Computed values

Formula, Case, Method, Result
the first transition state in the aqueous oxidation of the Si-H bond of Si(GeH3)3-H (a cluster model of SiGe) by H2O2 with F⁻, "3 further explicit waters, etchant at 1 mol/L, its parts already together, multistep oxidation; at this point: Si-F forms", B3LYP-D4/C-PCM, Si–H_LG distance (LG: leaving group) 1.481 Å; imaginary frequency (absolute value) 104 1/cm; length of the forming Si–F bond 2.151 Å; angle between the incoming and leaving groups at the reaction center 81 deg
second transition state in the aqueous cleavage of the Si-H bond of SiH(SiH3)2-H (a cluster model of silicon) by HF, "2 further explicit waters, etchant at 1 mol/L, associative path; at this point: Si-H breaks and H transfer", B3LYP-D4/C-PCM, Si–H_LG distance (LG: leaving group) 1.590 Å; imaginary frequency (absolute value) 108 1/cm
the gas-phase ligand exchange NiH(tmeda)Cl + SiH4 → NiH2(tmeda) + SiH3Cl, tmeda: tetramethylethylenediamine, ωB97X-D3(BJ), separation between the Si and H atoms of the second reactant's reacting bond 1.48 Å; MBO of the reacting Si–H bond in reactant 2 0.96; silicon partial charge in reactant 2 (Hirshfeld scheme) 0.29 e
the transition state in the aqueous cleavage of the Si-H bond of Si(SiH3)3-H (a cluster model of silicon) by water, "1 further explicit water, in pure water, direct path with no adduct; at this point: Si-O forms, Si-H breaks and 2 H transfers", B3LYP-D4/C-PCM, Si–H_LG distance (LG: leaving group) 1.712 Å; imaginary frequency (absolute value) 562 1/cm; length of the forming Si–O bond 1.750 Å; angle between the incoming and leaving groups at the reaction center 83 deg
intermediate in the aqueous oxidation of the Si-H bond of SiH2(OH)-H by H2O2, "3 further explicit waters, etchant at 1 mol/L, multistep oxidation; at this point: adduct", B3LYP-D4/C-PCM, Si–H_LG distance (LG: leaving group) 1.494 Å
second transition state in the aqueous cleavage of the Si-H bond of SiH(GeH3)2-H (a cluster model of SiGe) by HF2⁻ with NH4⁺, "3 further explicit waters, etchant at 1 mol/L, its parts already together, associative path; at this point: Si-H breaks and H transfer", B3LYP-D4/C-PCM, Si–H_LG distance (LG: leaving group) 1.847 Å; imaginary frequency (absolute value) 406 1/cm
the intermediate in the aqueous cleavage of the Si-H bond of Si(SiH3)2(OH)-H (a cluster model of silicon) by HF with H3O⁺, "3 further explicit waters, etchant at 1 mol/L, its parts already together, associative path; at this point: adduct", B3LYP-D4/C-PCM, Si–H_LG distance (LG: leaving group) 1.478 Å; internuclear separation R(Si–F) of the new bond 1.717 Å; angle subtended at the central atom by the added group and the leaving group 98 deg
SiH3I + BH3 → SiH4 + BH2I (gas-phase ligand exchange), -, ωB97X-D3(BJ), "Si-H distance (new bond, first product) 1.48 Å; Mayer bond order of the first product's new silicon–hydrogen bond 0.96; Hirshfeld charge of Si in the first product 0.29 e; d(B–I) of the new bond in the second product 2.10 Å; Mayer bond order of the new B-I bond in the second product 1.36; q_Hirshfeld(B) in product 2 0.12 e"
"SiH2I2 + CH3CH(CH3)OH → SiHI2OCH(CH3)2 + H2 TS (protolysis, gas phase)", singlet PES, ωB97X-D3(BJ), length of the breaking Si–H bond 1.72 Å; bond order (Mayer) of the Si–H bond undergoing cleavage 0.57; length of the breaking H–O bond 1.14 Å; bond order (Mayer) of the H–O bond undergoing cleavage 0.47; length of the forming Si–O bond 1.77 Å; Mayer's bond order for the nascent silicon-oxygen bond 0.80
first transition state in the aqueous cleavage of the Si-H bond of SiH(GeH3)2-H (a cluster model of SiGe) by OH⁻ with N(CH3)4⁺, "3 further explicit waters, etchant at 1 mol/L, its parts already together, associative path; at this point: Si-O forms", B3LYP-D4/C-PCM, Si–H_LG distance (LG: leaving group) 1.482 Å; imaginary frequency (absolute value) 117 1/cm; length of the forming Si–O bond 2.350 Å; angle between the incoming and leaving groups at the reaction center 77 deg
the intermediate in the aqueous oxidation of the Si-H bond of Si(SiH3)(OH)2-H (a cluster model of silicon) by H2O2 with NH3, "3 further explicit waters, etchant at 1 mol/L, its parts already together, multistep oxidation; at this point: adduct", B3LYP-D4/C-PCM, Si–H_LG distance (LG: leaving group) 1.496 Å
the transition state in the aqueous cleavage of the Si-H bond of SiH2(SiH3)-H (a cluster model of silicon) by HF with H3O⁺, "3 further explicit waters, etchant at 1 mol/L, its parts already together, direct path with no adduct; at this point: Si-F forms, Si-H breaks and 3 H transfers", B3LYP-D4/C-PCM, Si–H_LG distance (LG: leaving group) 1.706 Å; imaginary frequency (absolute value) 896 1/cm; length of the forming Si–F bond 1.805 Å; angle between the incoming and leaving groups at the reaction center 179 deg
second transition state in the aqueous oxidation of the Si-H bond of SiH(SiH3)2-H (a cluster model of silicon) by H2O2, "4 further explicit waters, etchant at 1 mol/L, multistep oxidation; at this point: H-O forms, Si-H breaks and O-O breaks", B3LYP-D4/C-PCM, Si–H_LG distance (LG: leaving group) 1.553 Å; imaginary frequency (absolute value) 565 1/cm
intermediate in the aqueous cleavage of the Si-H bond of SiH(SiH3)(OH)-H (a cluster model of silicon) by HF, "3 further explicit waters, etchant at 1 mol/L, associative path; at this point: adduct", B3LYP-D4/C-PCM, Si–H_LG distance (LG: leaving group) 1.491 Å; internuclear separation R(Si–F) of the new bond 1.784 Å; angle subtended at the central atom by the added group and the leaving group 90 deg
third transition state in the aqueous oxidation of the Si-H bond of SiH(OH)2-H by peracetic acid, "3 further explicit waters, etchant at 1 mol/L, multistep oxidation; at this point: H-O forms, Si-H breaks and O-O breaks", B3LYP-D4/C-PCM, Si–H_LG distance (LG: leaving group) 1.586 Å; imaginary frequency (absolute value) 571 1/cm
second intermediate in the aqueous cleavage of the Si-H bond of Si(OSiH3)(SiH3)2-H (a cluster model of silicon's native oxide) by OH⁻ with N(CH3)4⁺, "3 further explicit waters, etchant at 1 mol/L, its parts already together, associative path; at this point: with the bond broken and a new group on the center", B3LYP-D4/C-PCM, Si–H_LG distance (LG: leaving group) 3.467 Å